Relaxed structures from a DFT study of Ir(CH2CHCH2)(CO)3 adsorbed on Ir(211) precovered with 5.5 H per nm²

They can include metastable forms and reference structures, such as a clean host or a free molecule. Learned potentials proposed many of the starting structures, and made any amorphous part.

A slab (C6H15Ir121O3), relaxed in rev-vdW-DF2 with the first 60 atoms held:
145
Lattice="13.643 0 0 -2.7286 13.3674 0 0 0 27.5" pbc="T T F"
Ir 6.822 0 6
Ir -0.273 1.337 6
Ir 6.276 2.674 6
Ir -0.819 4.01 6
Ir 5.73 5.347 6
Ir -1.364 6.684 6
Ir 5.184 8.02 6
Ir -1.91 9.357 6
Ir 4.639 10.694 6
Ir -2.456 12.031 6
Ir 2.183 0.446 6.788
Ir 8.732 1.782 6.788
Ir 1.637 3.119 6.788
Ir 8.186 4.456 6.788
Ir 1.091 5.792 6.788
Ir 7.64 7.129 6.788
Ir 0.546 8.466 6.788
Ir 7.094 9.803 6.788
Ir 0 11.139 6.788
Ir 6.549 12.476 6.788
Ir 11.187 0.891 7.575
Ir 4.093 2.228 7.575
Ir 10.642 3.565 7.575
Ir 3.547 4.901 7.575
Ir 10.096 6.238 7.575
Ir 3.002 7.575 7.575
Ir 9.55 8.912 7.575
Ir 2.456 10.248 7.575
Ir 9.004 11.585 7.575
Ir 1.91 12.922 7.575
Ir 0 0 8.363
Ir 6.549 1.337 8.363
Ir -0.546 2.674 8.363
Ir 6.003 4.01 8.363
Ir -1.091 5.347 8.363
Ir 5.457 6.684 8.363
Ir -1.637 8.02 8.363
Ir 4.912 9.357 8.363
Ir -2.183 10.694 8.363
Ir 4.366 12.031 8.363
Ir 9.004 0.446 9.151
Ir 1.91 1.782 9.151
Ir 8.459 3.119 9.151
Ir 1.364 4.456 9.151
Ir 7.913 5.792 9.151
Ir 0.819 7.129 9.151
Ir 7.367 8.466 9.151
Ir 0.273 9.803 9.151
Ir 6.822 11.139 9.151
Ir -0.273 12.476 9.151
Ir 4.366 0.891 9.938
Ir 10.914 2.228 9.938
Ir 3.82 3.565 9.938
Ir 10.369 4.901 9.938
Ir 3.274 6.238 9.938
Ir 9.823 7.575 9.938
Ir 2.729 8.912 9.938
Ir 9.277 10.248 9.938
Ir 2.183 11.585 9.938
Ir 8.732 12.922 9.938
Ir 13.353 1.335 10.713
Ir 6.248 2.668 10.71
Ir 12.798 3.999 10.715
Ir 5.7 5.342 10.709
Ir 12.254 6.675 10.716
Ir 5.156 8.018 10.706
Ir 11.707 9.362 10.719
Ir 4.614 10.691 10.707
Ir 11.163 12.028 10.72
Ir 4.073 13.365 10.705
Ir 2.15 0.443 11.506
Ir 8.698 1.777 11.457
Ir 1.617 3.096 11.502
Ir 8.145 4.452 11.47
Ir 1.061 5.776 11.466
Ir 7.606 7.123 11.459
Ir 0.509 8.459 11.467
Ir 7.066 9.799 11.46
Ir -0.029 11.144 11.485
Ir 6.517 12.468 11.456
Ir 11.184 0.894 12.276
Ir 4.074 2.219 12.275
Ir 10.649 3.544 12.304
Ir 3.554 4.892 12.273
Ir 10.106 6.241 12.267
Ir 3.016 7.574 12.264
Ir 9.555 8.917 12.278
Ir 2.467 10.251 12.259
Ir 9.008 11.602 12.304
Ir 1.902 12.923 12.261
Ir 13.608 0.012 13.039
Ir 6.546 1.336 13.122
Ir -0.55 2.691 13.096
Ir 6.027 4.019 13.134
Ir -1.083 5.35 13.113
Ir 5.46 6.695 13.111
Ir -1.596 8.021 13.146
Ir 4.919 9.359 13.103
Ir 11.461 10.674 13.107
Ir 4.376 12.034 13.117
Ir 8.956 0.442 13.752
Ir 8.418 3.115 13.773
Ir 1.341 4.448 13.791
Ir 7.887 5.812 13.776
Ir 0.815 7.109 13.778
Ir 7.333 8.464 13.779
Ir 0.282 9.789 13.778
Ir 6.791 11.122 13.773
Ir -0.294 12.412 13.977
Ir 1.821 1.773 14.067
Ir 10.258 4.892 14.545
Ir 2.666 8.884 14.545
Ir 9.16 10.223 14.537
Ir 2.186 11.549 14.545
Ir 4.366 0.871 14.552
Ir 10.808 2.259 14.565
Ir 3.766 3.564 14.582
Ir 3.185 6.229 14.551
Ir 9.729 7.561 14.577
Ir 8.633 12.883 14.623
H 5.508 3.964 14.811
H 11.509 7.92 14.802
H 2.518 13.04 15.536
H 4.491 2.273 15.641
H 11.15 3.758 15.551
H 3.427 7.653 15.617
H 2.977 10.319 15.586
H 3.771 4.994 15.696
H 10.295 6.264 15.7
H 9.73 8.951 15.697
Ir -2.348 13.229 15.717
C -0.444 12.266 15.927
C 1.585 1.626 16.03
C 11.296 0.833 16.366
H 10.553 1.734 16.391
H 12.956 2.157 16.646
C 7.874 12.96 16.621
H 6.782 12.974 16.65
C 12.665 1.123 16.859
O 0.09 11.871 16.903
O 1.856 2.156 17.047
C 10.906 12.07 17.115
H 8.33 12.228 17.291
H 12.796 0.925 17.932
O 10.682 11.338 17.981

A slab (C6H15Ir121O3), relaxed in rev-vdW-DF2 with the first 60 atoms held:
145
Lattice="13.643 0 0 -2.7286 13.3674 0 0 0 27.5" pbc="T T F"
Ir 6.822 0 6
Ir -0.273 1.337 6
Ir 6.276 2.674 6
Ir -0.819 4.01 6
Ir 5.73 5.347 6
Ir -1.364 6.684 6
Ir 5.184 8.02 6
Ir -1.91 9.357 6
Ir 4.639 10.694 6
Ir -2.456 12.031 6
Ir 2.183 0.446 6.788
Ir 8.732 1.782 6.788
Ir 1.637 3.119 6.788
Ir 8.186 4.456 6.788
Ir 1.091 5.792 6.788
Ir 7.64 7.129 6.788
Ir 0.546 8.466 6.788
Ir 7.094 9.803 6.788
Ir 0 11.139 6.788
Ir 6.549 12.476 6.788
Ir 11.187 0.891 7.575
Ir 4.093 2.228 7.575
Ir 10.642 3.565 7.575
Ir 3.547 4.901 7.575
Ir 10.096 6.238 7.575
Ir 3.002 7.575 7.575
Ir 9.55 8.912 7.575
Ir 2.456 10.248 7.575
Ir 9.004 11.585 7.575
Ir 1.91 12.922 7.575
Ir 0 0 8.363
Ir 6.549 1.337 8.363
Ir -0.546 2.674 8.363
Ir 6.003 4.01 8.363
Ir -1.091 5.347 8.363
Ir 5.457 6.684 8.363
Ir -1.637 8.02 8.363
Ir 4.912 9.357 8.363
Ir -2.183 10.694 8.363
Ir 4.366 12.031 8.363
Ir 9.004 0.446 9.151
Ir 1.91 1.782 9.151
Ir 8.459 3.119 9.151
Ir 1.364 4.456 9.151
Ir 7.913 5.792 9.151
Ir 0.819 7.129 9.151
Ir 7.367 8.466 9.151
Ir 0.273 9.803 9.151
Ir 6.822 11.139 9.151
Ir -0.273 12.476 9.151
Ir 4.366 0.891 9.938
Ir 10.914 2.228 9.938
Ir 3.82 3.565 9.938
Ir 10.369 4.901 9.938
Ir 3.274 6.238 9.938
Ir 9.823 7.575 9.938
Ir 2.729 8.912 9.938
Ir 9.277 10.248 9.938
Ir 2.183 11.585 9.938
Ir 8.732 12.922 9.938
Ir 13.346 1.331 10.711
Ir 6.247 2.667 10.702
Ir 12.796 4.003 10.715
Ir 5.699 5.34 10.711
Ir 12.25 6.681 10.712
Ir 5.157 8.014 10.709
Ir 11.707 9.357 10.712
Ir 4.608 10.687 10.711
Ir 11.167 12.026 10.716
Ir 4.071 13.363 10.713
Ir 2.161 0.42 11.495
Ir 8.704 1.778 11.462
Ir 1.609 3.11 11.462
Ir 8.152 4.447 11.464
Ir 1.056 5.78 11.467
Ir 7.601 7.118 11.473
Ir 0.513 8.464 11.461
Ir 7.063 9.795 11.456
Ir -0.029 11.159 11.504
Ir 6.508 12.467 11.471
Ir 11.201 0.892 12.274
Ir 4.102 2.221 12.27
Ir 10.653 3.563 12.278
Ir 3.559 4.897 12.285
Ir 10.108 6.238 12.281
Ir 3.005 7.579 12.261
Ir 9.564 8.912 12.272
Ir 2.459 10.259 12.281
Ir 9.012 11.587 12.276
Ir 1.918 12.933 12.308
Ir 13.636 0.015 13.079
Ir 6.553 1.339 13.102
Ir -0.53 2.668 13.125
Ir 6.012 4 13.098
Ir -1.059 5.349 13.145
Ir 5.484 6.685 13.137
Ir 12.003 8.021 13.111
Ir 4.923 9.357 13.113
Ir 11.46 10.677 13.099
Ir 4.385 12.031 13.148
Ir 8.977 0.456 13.776
Ir 1.886 1.805 13.782
Ir 8.433 3.112 13.78
Ir 1.358 4.434 13.782
Ir 7.897 5.773 13.781
Ir 0.786 7.135 13.772
Ir 7.344 8.468 13.777
Ir 0.245 9.763 13.776
Ir 6.807 11.121 13.777
Ir -0.377 12.449 14.019
Ir 2.635 8.851 14.513
Ir 4.324 0.949 14.571
Ir 10.819 2.191 14.556
Ir 3.772 3.516 14.597
Ir 10.28 4.877 14.581
Ir 3.17 6.239 14.561
Ir 9.716 7.567 14.555
Ir 9.178 10.226 14.553
Ir 2.145 11.486 14.61
Ir 8.622 12.899 14.551
H 12.053 5.243 14.806
H 4.932 6.541 14.808
H 3.895 11.829 14.828
H 11.555 0.965 15.637
H 9.93 8.991 15.633
H 9.301 11.634 15.642
H 10.837 3.581 15.701
H 3.507 4.96 15.686
H 10.289 6.297 15.693
H 3.184 7.593 15.712
C -1.192 12.546 15.812
H 6.369 1.503 16.084
H 5.757 3.805 16.292
C 5.321 1.677 16.373
C 4.913 3.102 16.356
O -2.188 12.577 16.437
C 2.058 11.189 16.579
Ir 0.808 12.811 16.602
H 4.242 3.368 17.186
O 2.492 10.507 17.444
C 4.861 0.835 17.507
H 5.66 0.229 17.956
H 4.328 1.398 18.284
C 0.117 12.476 18.32
O -0.276 12.284 19.387
